DFT results

crystal & space group & experiment & theory & birefringence & refractive index \\
\hline
hafnium titanate (HfTiO$_{4}$) & P2/c & HfTiO4 (orthorhombic, Pbcn): refractive index = 2.2 (film, at 550 nm, annealed, XPS Hf:Ti 0.38:0.62) & r2SCAN, of the electrons alone, at long wavelengths & 0.131 & 2.324 \\